Relaxed structures from a DFT study of these cases:
- a 2-atom Ag cluster on α-cristobalite SiO2(101) with 2.4 OSiMe3 and 2.4 OH per nm²
- a single Ag adatom on α-cristobalite SiO2(101) with 2.4 OSiMe3 and 2.4 OH per nm²
- a 3-atom Ag cluster on α-cristobalite SiO2(101) with 2.4 OSiMe3 and 2.4 OH per nm²
- a 4-atom Ag cluster on α-cristobalite SiO2(101) with 2.4 OSiMe3 and 2.4 OH per nm²
- a 5-atom Ag cluster on α-cristobalite SiO2(101) with 2.4 OSiMe3 and 2.4 OH per nm²
- a 6-atom Ag cluster on α-cristobalite SiO2(101) with 2.4 OSiMe3 and 2.4 OH per nm²

They can include metastable forms and reference structures, such as a clean host or a free molecule. Learned potentials proposed many of the starting structures, and made any amorphous part.

A slab (Ag4C12H48O64Si36), relaxed in r2SCAN+rVV10 with the first 40 atoms held:
164
Lattice="12.8567 0 0 -2.0524 12.6918 0 0 0 30.6" pbc="T T F"
H 7.08 2.814 2
H 3.353 5.987 2
H -0.375 9.16 2
H 8.755 12.333 2
H 1.73 0.184 2.474
H 10.859 3.357 2.474
H 7.132 6.53 2.474
H 3.405 9.703 2.474
O 5.86 1.102 3.332
O 2.133 4.275 3.332
O 11.262 7.448 3.332
O 7.535 10.621 3.332
Si 6.589 2.542 3.355
Si 2.862 5.715 3.355
Si -0.866 8.888 3.355
Si 8.264 12.061 3.355
Si 2.254 0.294 3.843
O 9.266 0.518 3.774
Si 11.383 3.467 3.843
O 5.539 3.691 3.774
Si 7.656 6.64 3.843
O 1.812 6.864 3.774
Si 3.929 9.813 3.843
O 10.942 10.037 3.774
O 0 2.816 3.898
O 9.129 5.989 3.898
O 5.402 9.162 3.898
O 1.675 12.335 3.898
Si 5.232 0.017 4.345
O 2.383 1.84 4.29
Si 1.505 3.19 4.345
O 11.512 5.013 4.29
Si 10.634 6.363 4.345
O 7.785 8.186 4.29
Si 6.907 9.536 4.345
O 4.058 11.358 4.29
O 7.806 2.577 4.414
O 4.078 5.75 4.414
O 0.351 8.923 4.414
O 9.48 12.096 4.414
Si 9.104 1.724 4.832
Si 5.375 4.891 4.849
Si 1.647 8.066 4.839
O 10.412 2.671 4.866
O 6.68 5.845 4.866
O 2.957 9.013 4.867
Si 10.78 11.235 4.855
O -0.775 12.192 4.865
O 5.276 0.65 5.83
O 1.56 3.824 5.833
O 10.675 6.997 5.833
O 6.897 10.13 5.86
O 8.882 1.124 6.305
O 5.176 4.292 6.335
O 1.413 7.467 6.315
O 10.609 10.639 6.35
O 0.442 1.904 7.194
O 9.524 5.105 7.197
O 2.095 11.405 7.153
Si 4.803 0.188 7.304
Si 1.1 3.379 7.312
Si 10.213 6.566 7.319
O 5.822 8.245 7.337
Si 6.468 9.727 7.37
O 11.07 0.584 7.694
O 3.595 6.891 7.692
Si 9.577 1.19 7.753
O 7.336 3.745 7.783
Si 5.827 4.317 7.814
Si 2.105 7.501 7.77
Si -1.616 10.687 7.842
O 3.683 1.218 7.85
O -0.013 4.396 7.883
O 9.133 7.618 7.893
O -0.108 10.114 7.858
O 5.378 10.757 7.979
Si 12.548 0.923 8.239
O 6.058 0.243 8.313
O 9.687 2.709 8.302
O 2.345 3.405 8.337
Si 8.843 4.087 8.258
O 11.477 6.566 8.321
Si 5.052 7.21 8.317
O 2.218 9.018 8.33
O 7.751 9.792 8.347
Si 1.428 10.429 8.265
O 5.89 5.828 8.397
O -1.544 12.226 8.367
O 8.682 0.295 8.733
Si 3.586 2.492 8.837
O 4.937 3.38 8.781
Si -0.12 5.698 8.841
O 1.219 6.603 8.767
O 10.326 9.798 8.826
Si 8.983 8.894 8.883
Si 5.277 12.109 8.869
O 12.56 1.571 9.732
O 1.574 11.235 9.664
O 8.925 4.702 9.755
O 4.968 7.76 9.84
H 12.284 2.486 9.86
H 8.387 5.473 9.96
H 4.392 8.502 10.058
O 3.315 1.973 10.345
O -0.306 5.211 10.362
O 8.702 8.384 10.375
O 5.135 11.824 10.447
H 1.807 10.747 10.499
H 7.991 2.273 10.55
H -0.259 8.27 10.602
Ag -0.273 12.585 10.768
H 10.903 7.842 10.867
H 6.314 1.938 10.985
H 3.65 5 11.017
H 6.645 6.124 11.046
H 6.183 9.73 11.116
H 10.171 0.71 11.218
C 7.349 1.853 11.327
C -0.961 7.815 11.308
H 7.931 11.649 11.284
H 5.141 4.179 11.487
H 0.884 3.464 11.585
Si 7.795 0.077 11.689
C 4.094 4.332 11.759
Si -0.39 6.113 11.774
H 1.998 6.706 11.842
Si 7.938 8.106 11.822
C 7.619 12.589 11.751
Si 3.223 2.692 11.866
C 7.303 6.357 11.887
H 8.087 5.603 11.965
C 6.532 9.296 12.052
H 7.465 2.482 12.214
H -0.973 8.463 12.192
Ag 10.611 11.549 12.166
H 0.951 1.83 12.265
C 1.418 2.821 12.287
H 10.304 5.098 12.384
Ag 2.693 9.708 12.366
H 5.679 8.796 12.521
Ag 0.261 10.64 12.536
C 1.284 6.292 12.558
H 4.071 4.852 12.72
H 6.839 10.111 12.706
H 6.687 6.263 12.787
H 7.977 12.594 12.787
C 11.281 5.185 12.866
H 3.741 0.534 12.959
H 5.143 1.611 13
H 11.651 4.172 13.046
H 1.691 5.367 12.959
C 4.058 1.575 13.087
H 9.658 9.344 13.109
C 9.147 8.376 13.211
H 3.879 12.109 13.169
H 1.282 3.219 13.296
H 9.914 7.606 13.272
C 4.961 12.218 13.282
H 1.212 7.017 13.374
H 5.346 11.262 13.636
H 11.149 5.667 13.837
H 7.196 0.271 14.063
H 3.793 1.874 14.105
H 8.604 8.39 14.16

A slab (Ag4C12H48O64Si36), relaxed in r2SCAN+rVV10 with the first 40 atoms held:
164
Lattice="12.8567 0 0 -2.0524 12.6918 0 0 0 30.6" pbc="T T F"
H 7.08 2.814 2
H 3.353 5.987 2
H -0.375 9.16 2
H 8.755 12.333 2
H 1.73 0.184 2.474
H 10.859 3.357 2.474
H 7.132 6.53 2.474
H 3.405 9.703 2.474
O 5.86 1.102 3.332
O 2.133 4.275 3.332
O 11.262 7.448 3.332
O 7.535 10.621 3.332
Si 6.589 2.542 3.355
Si 2.862 5.715 3.355
Si -0.866 8.888 3.355
Si 8.264 12.061 3.355
Si 2.254 0.294 3.843
O 9.266 0.518 3.774
Si 11.383 3.467 3.843
O 5.539 3.691 3.774
Si 7.656 6.64 3.843
O 1.812 6.864 3.774
Si 3.929 9.813 3.843
O 10.942 10.037 3.774
O 0 2.816 3.898
O 9.129 5.989 3.898
O 5.402 9.162 3.898
O 1.675 12.335 3.898
Si 5.232 0.017 4.345
O 2.383 1.84 4.29
Si 1.505 3.19 4.345
O 11.512 5.013 4.29
Si 10.634 6.363 4.345
O 7.785 8.186 4.29
Si 6.907 9.536 4.345
O 4.058 11.358 4.29
O 7.806 2.577 4.414
O 4.078 5.75 4.414
O 0.351 8.923 4.414
O 9.48 12.096 4.414
Si 9.105 1.725 4.83
Si 5.375 4.891 4.85
Si 1.647 8.066 4.838
O 10.412 2.672 4.866
O 6.68 5.845 4.867
O 2.957 9.012 4.867
Si 10.781 11.235 4.856
O -0.774 12.192 4.865
O 5.288 0.642 5.834
O 1.561 3.828 5.83
O 10.674 7.002 5.832
O 6.886 10.129 5.86
O 8.887 1.125 6.302
O 5.179 4.291 6.336
O 1.406 7.467 6.314
O 10.611 10.642 6.352
O 0.444 1.904 7.187
O 9.508 5.118 7.187
O 2.1 11.402 7.16
Si 4.806 0.187 7.307
Si 1.098 3.38 7.306
Si 10.208 6.573 7.318
O 5.815 8.256 7.359
Si 6.464 9.738 7.376
O 11.072 0.589 7.703
Si 9.581 1.203 7.749
O 3.589 6.887 7.679
O 3.682 1.224 7.829
O 7.333 3.748 7.8
Si 5.824 4.318 7.819
Si 2.098 7.497 7.768
Si -1.614 10.691 7.845
O -0.02 4.394 7.871
O 9.134 7.628 7.899
O -0.106 10.117 7.865
O 5.384 10.774 7.993
Si 12.552 0.93 8.24
O 6.048 0.245 8.334
O 9.698 2.725 8.287
O 2.343 3.41 8.329
Si 8.845 4.097 8.256
O 11.47 6.561 8.322
Si 5.038 7.21 8.321
O 2.215 9.011 8.334
O 7.756 9.808 8.338
Si 1.431 10.426 8.271
O 5.883 5.831 8.398
O -1.543 12.231 8.368
O 8.678 0.323 8.732
Si 3.58 2.491 8.825
O 4.931 3.38 8.784
Si -0.127 5.691 8.836
O 1.212 6.597 8.764
O 10.327 9.804 8.831
Si 8.98 8.906 8.885
Si 5.282 12.127 8.883
O 12.572 1.583 9.731
O 1.586 11.231 9.67
O 8.947 4.714 9.751
O 4.927 7.744 9.847
H 12.31 2.503 9.858
H 8.393 5.469 9.972
H 4.334 8.476 10.058
O 3.298 1.955 10.322
O -0.307 5.19 10.353
O 8.681 8.406 10.377
H 1.802 10.742 10.509
O 5.171 11.856 10.467
H -0.282 8.259 10.601
H 8.287 2.31 10.7
Ag -0.279 12.569 10.759
H 6.569 1.994 10.933
H 10.896 7.788 10.895
H 10.302 0.489 11.014
H 6.673 6.101 11.05
H 3.802 4.906 11.106
H 6.147 9.739 11.113
C -0.959 7.786 11.32
C 7.559 1.865 11.38
H 7.984 11.467 11.36
H 5.269 4.039 11.566
Si 7.928 0.06 11.696
H 0.978 3.431 11.697
H 2.049 6.644 11.713
C 7.742 12.485 11.685
C 4.223 4.205 11.832
Si -0.348 6.092 11.767
Si 7.911 8.119 11.82
Si 3.3 2.591 11.879
C 7.327 6.352 11.889
H 8.132 5.619 11.966
C 6.452 9.252 12.038
Ag 10.584 11.526 12.123
H -0.972 8.432 12.206
H 7.582 2.444 12.308
H 1.023 1.795 12.373
C 1.519 2.773 12.379
H 5.588 8.69 12.409
Ag 2.672 9.684 12.394
H 5.081 1.013 12.502
H 10.372 5.078 12.464
C 1.359 6.272 12.476
Ag 0.225 10.597 12.502
H 8.143 12.633 12.695
H 4.201 4.697 12.808
H 6.715 6.24 12.79
H 6.677 10.027 12.769
C 11.366 5.17 12.909
H 1.766 5.353 12.892
C 4.154 1.354 12.963
H 3.534 0.468 13.133
H 11.742 4.16 13.093
H 9.607 9.401 13.099
C 9.113 8.425 13.208
H 4.267 11.558 13.161
H 1.339 7.029 13.267
H 9.895 7.669 13.27
C 5.145 12.195 13.322
H 1.433 3.175 13.392
H 6.872 0.36 13.915
H 4.4 1.785 13.938
H 11.268 5.67 13.875
H 5.857 11.631 13.926
H 8.574 8.435 14.16

A slab (Ag4C12H48O64Si36), relaxed in r2SCAN+rVV10 with the first 40 atoms held:
164
Lattice="12.8567 0 0 -2.0524 12.6918 0 0 0 30.6" pbc="T T F"
H 7.08 2.814 2
H 3.353 5.987 2
H -0.375 9.16 2
H 8.755 12.333 2
H 1.73 0.184 2.474
H 10.859 3.357 2.474
H 7.132 6.53 2.474
H 3.405 9.703 2.474
O 5.86 1.102 3.332
O 2.133 4.275 3.332
O 11.262 7.448 3.332
O 7.535 10.621 3.332
Si 6.589 2.542 3.355
Si 2.862 5.715 3.355
Si -0.866 8.888 3.355
Si 8.264 12.061 3.355
Si 2.254 0.294 3.843
O 9.266 0.518 3.774
Si 11.383 3.467 3.843
O 5.539 3.691 3.774
Si 7.656 6.64 3.843
O 1.812 6.864 3.774
Si 3.929 9.813 3.843
O 10.942 10.037 3.774
O 0 2.816 3.898
O 9.129 5.989 3.898
O 5.402 9.162 3.898
O 1.675 12.335 3.898
Si 5.232 0.017 4.345
O 2.383 1.84 4.29
Si 1.505 3.19 4.345
O 11.512 5.013 4.29
Si 10.634 6.363 4.345
O 7.785 8.186 4.29
Si 6.907 9.536 4.345
O 4.058 11.358 4.29
O 7.806 2.577 4.414
O 4.078 5.75 4.414
O 0.351 8.923 4.414
O 9.48 12.096 4.414
Si 9.105 1.718 4.846
Si 5.376 4.893 4.846
Si 1.647 8.071 4.833
O 10.409 2.673 4.866
O 6.682 5.843 4.866
O 2.958 9.014 4.866
Si 10.776 11.233 4.852
O -0.775 12.188 4.866
O 5.27 0.617 5.848
O 1.512 3.818 5.848
O 10.67 7.007 5.827
O 6.984 10.153 5.838
O 8.912 1.12 6.33
O 5.171 4.302 6.332
O 1.398 7.491 6.312
O 10.57 10.623 6.334
O 0.428 1.905 7.224
O 9.586 5.076 7.203
O 5.855 8.23 7.194
O 2.06 11.416 7.243
Si 4.807 0.184 7.335
Si 1.092 3.375 7.349
Si 10.226 6.56 7.309
Si 6.502 9.708 7.31
O 3.609 6.933 7.613
Si 2.122 7.535 7.747
O 11.076 0.579 7.786
Si 9.574 1.162 7.804
O 7.346 3.793 7.755
Si 5.834 4.35 7.804
O -0.146 10.054 7.8
Si -1.645 10.659 7.819
O 5.382 10.747 7.827
O 3.717 1.233 7.895
O 9.119 7.575 7.898
O -0.003 4.388 7.996
Si 5.071 7.254 8.221
O 6.067 0.202 8.345
Si 12.582 0.9 8.281
O 2.372 3.415 8.33
Si 8.851 4.085 8.254
O 11.502 6.6 8.295
Si 1.352 10.413 8.302
O -1.53 12.186 8.347
O 9.644 2.685 8.356
O 5.879 5.865 8.38
O 2.205 9.036 8.352
O 7.716 9.733 8.37
O 1.264 6.604 8.736
O 8.667 0.247 8.77
O 4.964 3.415 8.781
O 10.296 9.774 8.811
Si 5.286 12.017 8.826
Si 3.615 2.525 8.862
Si -0.1 5.755 8.852
Si 8.967 8.852 8.892
O -0.194 1.654 9.718
O 8.933 4.722 9.748
O 4.971 7.908 9.698
H 4.639 8.806 9.798
O 1.385 11.034 9.801
H 8.599 5.612 9.894
H 0.863 11.823 9.987
H -0.096 8.595 10.161
O 5.106 11.458 10.322
O 3.408 2.045 10.38
O -0.309 5.496 10.446
O 8.712 8.302 10.374
H -0.145 1.056 10.513
H 5.93 1.518 10.932
H 11.195 8.264 10.889
H 7.689 1.724 10.971
Ag 11.326 3.395 11
H 2.444 6.945 11.006
C -0.589 8.279 11.081
H 4.266 4.948 11.204
H 1.213 3.921 11.345
C 6.829 1.318 11.517
H 6.211 9.494 11.623
H 5.541 3.843 11.714
Si 0.059 6.637 11.66
H -0.39 9.054 11.829
Si 5.047 12.19 11.821
Si 3.323 2.748 11.89
C 4.525 4.178 11.935
H 7.506 5.704 11.87
C 1.893 6.787 11.934
H 5.776 7.812 11.906
Si 8.227 8.086 11.95
Ag -1.81 12.004 12.031
H 7.508 12.091 11.986
H 9.261 5.788 12.071
H 0.937 2.406 12.225
C 1.575 3.295 12.161
C 6.461 8.605 12.202
H 2.732 11.405 12.207
C 8.317 6.262 12.348
H 2.323 5.926 12.444
H 6.759 1.873 12.457
Ag 11.365 1.187 12.582
H 2.063 7.665 12.566
C 3.686 11.312 12.731
C 6.679 12.003 12.699
H 9.381 10.109 12.789
H 3.934 10.248 12.784
Ag 9.528 3.113 12.875
H 4.531 4.649 12.922
H 3.024 0.612 13.058
H 1.467 3.843 13.099
H 10.376 8.678 13.064
C 9.351 9.049 13.071
H 4.721 1.105 13.161
C 3.697 1.467 13.179
C -0.759 6.087 13.234
H 11.01 6.116 13.183
H 6.796 11.061 13.232
H 6.295 8.827 13.26
H 8.846 0.125 13.424
H 8.193 6.141 13.43
H -0.471 5.071 13.511
H 3.558 11.675 13.753
H -0.445 6.759 14.039
H 8.984 8.995 14.1
H 3.504 1.89 14.169

A slab (Ag4C12H48O64Si36), relaxed in PBEsol with the first 40 atoms held:
164
Lattice="12.8567 0 0 -2.0524 12.6918 0 0 0 30.6" pbc="T T F"
H 7.08 2.814 2
H 3.353 5.987 2
H -0.375 9.16 2
H 8.755 12.333 2
H 1.73 0.184 2.474
H 10.859 3.357 2.474
H 7.132 6.53 2.474
H 3.405 9.703 2.474
O 5.86 1.102 3.332
O 2.133 4.275 3.332
O 11.262 7.448 3.332
O 7.535 10.621 3.332
Si 6.589 2.542 3.355
Si 2.862 5.715 3.355
Si -0.866 8.888 3.355
Si 8.264 12.061 3.355
Si 2.254 0.294 3.843
O 9.266 0.518 3.774
Si 11.383 3.467 3.843
O 5.539 3.691 3.774
Si 7.656 6.64 3.843
O 1.812 6.864 3.774
Si 3.929 9.813 3.843
O 10.942 10.037 3.774
O 0 2.816 3.898
O 9.129 5.989 3.898
O 5.402 9.162 3.898
O 1.675 12.335 3.898
Si 5.232 0.017 4.345
O 2.383 1.84 4.29
Si 1.505 3.19 4.345
O 11.512 5.013 4.29
Si 10.634 6.363 4.345
O 7.785 8.186 4.29
Si 6.907 9.536 4.345
O 4.058 11.358 4.29
O 7.806 2.577 4.414
O 4.078 5.75 4.414
O 0.351 8.923 4.414
O 9.48 12.096 4.414
Si 9.106 1.723 4.842
O 10.418 2.671 4.884
Si 5.378 4.89 4.862
O 6.687 5.846 4.883
Si 1.651 8.067 4.853
O 2.963 9.016 4.883
Si 10.782 11.234 4.867
O -0.768 12.192 4.881
O 1.556 3.83 5.842
O 10.673 7.002 5.841
O 5.281 0.606 5.862
O 6.904 10.143 5.864
O 8.865 1.128 6.323
O 1.411 7.493 6.346
O 5.174 4.303 6.361
O 10.597 10.655 6.374
O 0.495 1.882 7.215
O 9.534 5.107 7.226
Si 1.124 3.374 7.335
Si 10.228 6.57 7.341
O 2.135 11.395 7.311
Si 4.845 0.186 7.371
O 5.845 8.256 7.351
Si 6.494 9.741 7.386
O 11.091 0.593 7.651
O 3.611 6.916 7.697
Si 9.597 1.205 7.761
O 7.343 3.755 7.804
Si 5.834 4.337 7.846
Si 2.109 7.509 7.808
O 3.726 1.232 7.905
O -0.016 4.358 7.937
O 9.144 7.613 7.938
O -0.108 10.113 7.859
Si -1.618 10.693 7.87
O 5.406 10.771 8.021
Si 12.55 0.934 8.26
O 9.712 2.72 8.328
Si 8.851 4.095 8.298
O 11.507 6.572 8.332
Si 5.064 7.237 8.345
O 6.11 0.267 8.384
O 2.379 3.428 8.354
O 5.902 5.85 8.444
O 2.197 9.004 8.445
O 7.783 9.813 8.359
Si 1.399 10.422 8.387
O -1.55 12.227 8.435
O 8.743 0.308 8.788
O 4.962 3.407 8.844
O 1.251 6.563 8.794
Si 3.608 2.511 8.893
Si -0.11 5.683 8.881
Si 8.994 8.896 8.928
O 10.346 9.794 8.874
Si 5.336 12.12 8.931
O 12.491 1.597 9.751
H 12.242 2.535 9.844
O 8.931 4.679 9.813
O 1.421 11.182 9.826
O 4.962 7.804 9.869
H 8.411 5.471 10.035
H 4.485 8.64 10.008
O 3.319 2.002 10.405
O -0.315 5.227 10.417
O 8.686 8.402 10.425
H -0.235 8.297 10.488
O 5.226 11.807 10.517
H 1.564 10.695 10.698
H 8.131 2.283 10.784
H 10.943 7.912 10.94
Ag -0.418 12.615 10.853
H 6.402 1.952 11.045
H 10.231 0.33 11.239
H 3.833 5.004 11.179
H 6.8 6.073 11.322
C -0.874 7.893 11.291
H 6.324 9.924 11.445
C 7.407 1.835 11.481
H 5.288 4.089 11.637
H 2.135 6.68 11.603
H 0.964 3.585 11.684
Si 7.801 0.044 11.823
Si -0.28 6.209 11.797
C 4.238 4.283 11.905
Si 8.028 8.141 11.937
Si 3.275 2.688 11.954
H 8.383 5.633 12.067
C 7.546 6.346 12.089
H -0.778 8.605 12.135
C 7.615 12.565 12.07
H 5.598 8.498 12.206
C 6.484 9.15 12.209
H 7.891 11.498 12.168
Ag 10.363 11.985 12.348
H 0.971 1.925 12.362
H 7.445 2.423 12.414
C 1.479 2.91 12.385
C 1.462 6.388 12.425
H 10.458 5.238 12.652
Ag 2.271 9.876 12.769
Ag -0.103 10.898 12.831
H 4.224 4.77 12.894
H 1.856 5.479 12.901
H 9.924 0.396 13.009
H 3.637 0.475 13.035
H 5.144 1.43 13.004
C 11.483 5.352 13.038
H 9.712 9.607 13.046
C 4.056 1.493 13.139
H 7.042 6.218 13.062
H 3.83 11.841 13.131
H 1.49 7.216 13.158
C 9.288 8.598 13.232
H 6.534 9.64 13.194
H 11.874 4.345 13.26
H 10.129 7.891 13.281
C 4.881 12.117 13.348
H 1.37 3.309 13.408
H 5.375 11.229 13.767
H 11.436 5.915 13.984
H 6.923 0.201 14.13
H 3.858 1.822 14.173
H 8.8 8.621 14.22

A slab (Ag4C12H48O64Si36), relaxed in rev-vdW-DF2 with the first 40 atoms held:
164
Lattice="12.8567 0 0 -2.0524 12.6918 0 0 0 30.6" pbc="T T F"
H 7.08 2.814 2
H 3.353 5.987 2
H -0.375 9.16 2
H 8.755 12.333 2
H 1.73 0.184 2.474
H 10.859 3.357 2.474
H 7.132 6.53 2.474
H 3.405 9.703 2.474
O 5.86 1.102 3.332
O 2.133 4.275 3.332
O 11.262 7.448 3.332
O 7.535 10.621 3.332
Si 6.589 2.542 3.355
Si 2.862 5.715 3.355
Si -0.866 8.888 3.355
Si 8.264 12.061 3.355
Si 2.254 0.294 3.843
O 9.266 0.518 3.774
Si 11.383 3.467 3.843
O 5.539 3.691 3.774
Si 7.656 6.64 3.843
O 1.812 6.864 3.774
Si 3.929 9.813 3.843
O 10.942 10.037 3.774
O 0 2.816 3.898
O 9.129 5.989 3.898
O 5.402 9.162 3.898
O 1.675 12.335 3.898
Si 5.232 0.017 4.345
O 2.383 1.84 4.29
Si 1.505 3.19 4.345
O 11.512 5.013 4.29
Si 10.634 6.363 4.345
O 7.785 8.186 4.29
Si 6.907 9.536 4.345
O 4.058 11.358 4.29
O 7.806 2.577 4.414
O 4.078 5.75 4.414
O 0.351 8.923 4.414
O 9.48 12.096 4.414
Si 9.106 1.721 4.85
O 10.42 2.672 4.892
Si 5.377 4.888 4.868
O 6.688 5.848 4.892
Si 1.649 8.062 4.858
O 2.963 9.015 4.894
Si 10.78 11.232 4.872
O -0.766 12.191 4.892
O 5.272 0.643 5.848
O 1.564 3.822 5.847
O 10.684 7.014 5.84
O 6.894 10.146 5.869
O 8.879 1.109 6.329
O 1.403 7.45 6.341
O 5.175 4.279 6.36
O 10.585 10.634 6.376
O 0.469 1.884 7.242
O 9.526 5.105 7.197
O 2.089 11.412 7.236
Si 4.796 0.211 7.341
Si 1.105 3.382 7.339
Si 10.209 6.577 7.332
O 5.805 8.261 7.351
Si 6.454 9.752 7.391
O 11.09 0.543 7.709
O 3.602 6.846 7.713
Si 9.598 1.181 7.779
O 7.354 3.713 7.809
Si 5.846 4.314 7.844
Si 2.109 7.475 7.802
O 3.667 1.251 7.872
O -0.04 4.394 7.888
O 9.103 7.623 7.898
O -0.112 10.058 7.858
Si -1.621 10.656 7.87
O 5.357 10.785 8.011
Si 12.562 0.902 8.29
O 9.743 2.712 8.32
Si 8.867 4.082 8.282
Si 5.059 7.207 8.346
Si 1.414 10.399 8.319
O 6.053 0.29 8.365
O 2.346 3.452 8.383
O 5.942 5.84 8.418
O 11.468 6.588 8.357
O 2.248 9.001 8.371
O 7.739 9.821 8.384
O -1.516 12.194 8.439
O 8.696 0.314 8.79
O 4.95 3.404 8.841
O 1.219 6.589 8.821
Si 3.584 2.517 8.894
Si -0.137 5.687 8.877
Si 8.956 8.887 8.921
O 10.322 9.78 8.882
Si 5.272 12.138 8.926
O 12.545 1.525 9.802
O 8.957 4.706 9.788
O 1.464 11.151 9.772
H 12.274 2.45 9.939
O 4.961 7.756 9.88
H 8.403 5.478 9.991
H 4.355 8.492 10.085
O 3.327 1.993 10.402
O -0.334 5.171 10.398
O 8.663 8.347 10.41
O 5.125 11.862 10.515
H 1.802 10.659 10.579
H 8.061 2.357 10.656
H -0.268 8.206 10.668
H 10.863 7.832 10.884
Ag -0.496 12.209 10.889
H 6.354 2.029 11.023
H 3.54 5.048 11.107
H 6.598 6.101 11.124
H 10.209 0.722 11.235
H 6.181 9.805 11.175
C 7.382 1.922 11.401
C -1.01 7.778 11.361
H 7.955 11.659 11.362
H 5.066 4.264 11.572
H 0.811 3.4 11.655
Si 7.818 0.132 11.758
C 4.007 4.381 11.849
Si -0.495 6.052 11.834
C 7.644 12.621 11.799
Si 3.19 2.699 11.93
Si 7.896 8.103 11.88
C 7.257 6.347 11.971
H 8.05 5.591 12.061
H 1.902 6.637 12.073
C 6.495 9.313 12.105
H -1.023 8.435 12.243
H 0.939 1.742 12.299
H 7.471 2.531 12.316
C 1.37 2.756 12.348
H 10.185 4.938 12.281
Ag 2.84 9.57 12.425
H 5.612 8.804 12.527
C 1.132 6.215 12.736
H 3.968 4.888 12.825
C 11.119 5.086 12.843
H 6.797 10.094 12.814
H 8.016 12.654 12.838
H 6.635 6.264 12.878
Ag 0.476 10.606 12.856
Ag 10.794 11.591 12.912
H 3.738 0.553 13.058
H 5.147 1.647 13.068
H 11.528 4.09 13.077
C 4.056 1.604 13.166
H 1.512 5.282 13.164
H 9.594 9.376 13.195
C 9.101 8.39 13.284
H 3.923 12.139 13.289
H 1.218 3.126 13.374
H 9.886 7.629 13.36
C 5.007 12.293 13.381
H 0.995 6.939 13.555
H 10.893 5.585 13.796
H 5.439 11.364 13.773
H 7.229 0.392 14.13
H 3.795 1.925 14.188
H 8.533 8.391 14.228
